DFT results

r²SCAN+D3(BJ) run on GeGaBiSe in P3m1 finished: ρ = 6.366 g/cm^3, average nearest-neighbor distance = 2.511 Å, length of lattice vector a = 4.044 Å, lattice constant c = 7.925 Å, average distance from the Bi site to its 3 nearest neighbors = 2.686 Å
SevenNet-l3i5 (machine-learned potential) run on Ag2Cu5 in I4/mmm, initial structure: I4/mmm finished: volume = 13.6 Å3/atom
PET-OMAD-S+D3(BJ) (machine-learned potential) run on TlGeS3 in P-31m finished: E_f = -0.31 eV/atom
HSE06 run on CuAlTe2 in I-42d, biaxially strained by +3% in the (001) plane, cell otherwise fixed finished: electron band mass = 0.13 m₀